Calculated properties

crystal & system & functional & remark & result \\
\hline
aqueous conversion of [Cu(CH3O3S)(H2O)3] (roughly tetrahedral, singlet, ligand bound by 1 sulfuryl O) to [Cu(CH3O3S)(H2O)] (linear, singlet, ligand bound by 1 sulfuryl O) & balanced by liquid water; ligand, in any protonation state: methanesulfonate & PBE0-D3(BJ)/SMD//B3LYP-D4 with no outer waters & not checked against measurements & standard Gibbs energy change at 25 °C -11.8 kJ/mol \\
the reaction Mo(NH3)F* → Mo(NH3)* + F* on Mo/N-terminated β-Mo2N(001) & - & harmonic transition-state theory on RPBE//rev-vdW-DF2 & a lower minimum than the products' lies just after the saddle & log10 of the backward rate constant in s⁻¹ (300 °C, per site at unit coverages) 8.2 \\